Simulation summary

Hg₂SSe (space group R3m, rhombohedral), R3m-type order, 38% pairs of dissimilar atoms by PBEsol+D3 (remark: doubtful: it includes the strain energy of another functional's geometry) => energy difference ΔE with respect to the R3m arrangement having 25% dissimilar-atom pairs 0.014 meV/atom
GeTiS₂Te₂ (space group P3̄m1, trigonal) by r2SCAN => density of electronic states g(E) within roughly 0.2 eV on either side of the Fermi level 0.292 states/eV per atom
CdLi₂SiS₂Se₂ (space group Fmm2, orthorhombic) by PBEsol (remark: without LO-TO splitting) => maximum zone-center phonon frequency (no LO-TO splitting) 489 cm^-1
PdFe₅Cr (space group R3m, rhombohedral) by SevenNet-l3i5 (machine-learned potential) => bulk modulus B_0 207 GPa
Ni3Ga (space group I4/mmm), +1.5% uniaxial strain along [110], other dimensions held by HISS => density of electronic states g(E) within roughly 0.2 eV on either side of the Fermi level 0.392 states/eV per atom, average Fermi velocity 5.565 10⁵ m/s, E(ε) − E(0) 2.152 meV/atom, uniaxial stress (+ tensile, − compressive) 4.050 GPa
Ag₃Au₂Pd₄ (space group C2/m, monoclinic) by HSE06 (remark: doubtful) => density of electronic states g(E) within roughly 0.2 eV on either side of the Fermi level 0.207 states/eV per atom
Ga₂Ru₂Ca₃Sr (space group Cm, monoclinic), +3.38% shear, axes [010] and [100] by SG4 => density of electronic states g(E) within roughly 0.4 eV on either side of the Fermi level 0.684 states/eV per atom
FeLi₄As₂ (space group Immm, orthorhombic) by PBEsol => E_f -0.17 eV per atom
InWOBr₄ (space group C2/m, monoclinic), (100) biaxial strain, ε_∥ = -4.5%, ε_⊥ = 0 by rev-vdW-DF2 => density of electronic states g(E) within roughly 0.2 eV on either side of the Fermi level 0.760 states/eV per atom, E(ε) − E(0) 59.10 meV/atom, direction-averaged in-plane stress σ_ip (positive for tension) -9.165 GPa
Zr2TiCo3Cu6 (space group Cmcm) by EAM (force field) (remark: doubtful: it relaxed to a cell whose proportions differ from the given one's by over 8%) => mean atomic volume 13.3 A^3/atom
MgZnSSe (space group Pm), +1.6% biaxial strain in the (001) plane, other dimensions held by N12 => average electronic part of the relative permittivity 5.147, long-wavelength refractive index n_∞ averaged over polarisation directions 2.269
Ga₄Pd₃Pt (space group R3, rhombohedral) by HSE06 (remark: doubtful: it includes the strain energy of another functional's geometry) => E_f -0.85 eV per atom
MnC₂N₂S₂ (space group C2/m, monoclinic), 120° spiral spin structure by B3PW91 => net magnetization 0.00 μB/atom
LuKTe₂ (space group R3̄m, rhombohedral) by BEEF-vdW => E_f -1.34 eV per atom
LaPtAlGe (space group Cmcm), +2% uniaxial strain along [010] by r2SCAN => longest center-to-vertex distance in the Ge coordination polyhedron 2.573 Å, average strain perpendicular to the loading direction -0.782 %
CdTl₂MgF₆ (space group P4/mmm, tetragonal), under an applied pressure of 12 GPa by M06-HF => computed energy band gap 11.11 eV
CoCr₈ (space group I4/mmm, tetragonal), -1.2% uniaxial deformation along [100] by MEAM (force field) => mean atomic volume 11.7 A^3/atom
Zn₂PtGe (space group P6₃/mmc, hexagonal), ε_biax = -3% in the (0001) plane by PBEsol => density of electronic states g(E) within roughly 0.2 eV on either side of the Fermi level 0.212 states/eV per atom, E(ε) − E(0) 32.70 meV/atom, direction-averaged in-plane stress σ_ip (positive for tension) -11.65 GPa
Hg₄Mg₂SSe₅ (space group P3m1, trigonal), ε_biax = -3% in the (0001) plane by r2SCAN => mean atomic volume 27.0 A^3/atom
SnPb₂SrTe₃S (space group Pm, monoclinic) by r2SCAN => avg. NN distance at the Sr site (6 neighbors) 3.256 Å
TiWO5 (space group C2/c) by PBEsol => electron effective mass m* 0.66 m0
TlKO (space group C2/m, monoclinic), -2.4% uniaxial deformation along [010] by GW (G0W0@HSE06) => computed lowest direct bandgap 3.104 eV
Zn₂Mg₂S₃Te (space group Pmmm, orthorhombic) by r2SCAN => computed energy band gap 0.00 eV
In₂SmO₄Cl (space group P4/mmm, tetragonal) by SOGGA => density of electronic states g(E) within roughly 0.2 eV on either side of the Fermi level 0.594 states/eV per atom, spin polarization P close to the Fermi level 88.33 %, largest local magnetic moment (spin contribution) 4.844 μ_B
AlGa₄In₂P₇ (space group R3m, rhombohedral) by PET-OMAD-S (machine-learned potential) => bulk modulus B_0 73 GPa
Na₃Sr₃Sb₂Bi (space group P6̄2m, hexagonal) by PBEsol => bulk modulus B_0 30 GPa
NbHf₂Se₃Te₃ (space group P3m1, trigonal), ε_biax = +1% in the (0001) plane by rev-vdW-DF2 => density of electronic states g(E) within roughly 0.2 eV on either side of the Fermi level 0.454 states/eV per atom, E(ε) − E(0) 1.846 meV/atom, direction-averaged in-plane stress σ_ip (positive for tension) 1.158 GPa
In4BiS3 (space group I4/mmm), at 3 GPa by r2SCAN => density of electronic states g(E) within roughly 0.2 eV on either side of the Fermi level 0.339 states/eV per atom
Mn2Au3 (space group I4/mmm), +3% biaxial strain in the (001) plane by MACE-MPA-0 (machine-learned potential) => E(ε) − E(0) 8.506 meV/atom, direction-averaged in-plane stress σ_ip (positive for tension) 2.883 GPa
In₂SrBaP₂ (space group P3̄m1, trigonal) by LDA (remark: without LO-TO splitting) => maximum zone-center phonon frequency (no LO-TO splitting) 242 cm^-1
SNF₃ (space group Pnma, orthorhombic) by r2SCAN+D3(BJ) => electron effective mass m* 0.82 m0
Sb₃AuO₆ (space group P2/m, monoclinic) by PBEsol => E_f -0.98 eV per atom